DFT results

Crystal, Space group, Case, Method, Calculated optical absorption edge minus bandgap [eV], Variation of the optical absorption onset with polarisation [eV], α at λ = 589 nm [per μm], Maximum theoretical power conversion efficiency (PCE) of a solar absorber layer 500 nm thick [%], 589 nm refractive index, Birefringence (λ = 589 nm)
scheelite-type sodium perrhenate, -, "gap: G0W0, wavelength: 589, thickness: 500", "an independent-particle absorption spectrum (r²SCAN, shifted to G0W0's gap)", 0.25, 0.02, 0.00, 0.0, 1.88, 0.008
AuLiS, Cmme, "gap: HSE06, wavelength: 589, thickness: 500", "an independent-particle absorption spectrum (r²SCAN+rVV10, shifted to HSE06's gap)", 0.80, 0.38, 0.00, 4.7, 2.68, 0.431